| Formula | Symmetry | System | Theory | Remark | Surface formation energy [J/m^2] | expt. |
|---|---|---|---|---|---|---|
| tetragonal indium phosphide | P4₂/mnm, #136 | (001) facet, film thickness 18.7 Å | GGA-PBEsol | - | 0.66 | InP (F-43m): surface energy 0.86 J/m² ((110) face, fracture surface energy) |
| Ni3AgSn3 | Cm | (010) surface, 8.2 Å film | GGA-PBEsol | - | 1.16 | - |
| orthorhombic sodium nickel oxide | Pmmn, #59 | (010) facet, film thickness 11.3 Å | CHGNet 0.3.0 (machine-learned potential) | - | 0.31 | - |
| RhCo2Ni | P4mm | (110) surface, 5.4 Å film | r²SCAN | - | 2.37 | - |
| VTaO4 | P21/c | (010) surface, 7.0 Å film | GGA-PBEsol | - | 1.28 | - |
| RbAlO2 | I-42d | (110) surface, 15.8 Å film | r2SCAN+D3(BJ)-ATM | - | 1.40 | - |
| orthorhombic AgPt₅ | Cmmm, #65 | (010) facet, film thickness 11.8 Å | EAM (force field) | - | 2.54 | - |
| monoclinic Mo₂V₇ | C2/m, #12 | (100) facet, film thickness 9.0 Å | r2SCAN+D3(BJ)-ATM | doubtful: it includes the strain energy of another functional's geometry | 3.34 | - |
| tetragonal CuPt₂Ti | P4/mmm, #123 | (110) facet, film thickness 6.8 Å | r²SCAN | - | 1.56 | - |
| Ir8Pt | I4/mmm | (100) surface, 16.3 Å film | r²SCAN | - | 3.15 | - |
| orthorhombic CuMo₅Nb₆ | Immm, #71 | (001) facet, film thickness 6.7 Å | r²SCAN | - | 2.87 | - |
| rhombohedral Al₂ZnBa | R-3m, #166 | (11-20) facet, film thickness 8.6 Å | AM05 | doubtful: it includes the strain energy of another functional's geometry | 0.81 | - |
| orthorhombic dicalcium plumbide | Pnma, #62 | (100) facet, film thickness 18.4 Å | HSEsol | doubtful: it includes the strain energy of another functional's geometry | 0.66 | - |
| tetragonal ordered Mg₀.₂Cd₀.₈O | I4/m, #87 | (001) facet, film thickness 4.6 Å | r2SCAN+D3(BJ) | doubtful: it includes the strain energy of another functional's geometry | 0.99 | - |
| orthorhombic ordered Cd₀.₈Hg₀.₂S₀.₈Se₀.₂ | Imm2, #44 | (010) facet, film thickness 4.2 Å | PBEsol+D3(BJ) | doubtful: it includes the strain energy of another functional's geometry | 0.57 | - |
| Mg3Se2Te | Cc | (010) surface, 13.0 Å film | DFT-LDA | doubtful: it includes the strain energy of another functional's geometry | 0.54 | - |